At the PBEsol level, S at the Σ3 (112)[1-10] CTB in BCC W (with 1.36 solute atoms per square nanometre) (remark: the same calculation in r2SCAN missed its lab check) shows an E_seg at the most stable site (reference: most stable site in bulk W, negative = bound) of -0.55 eV.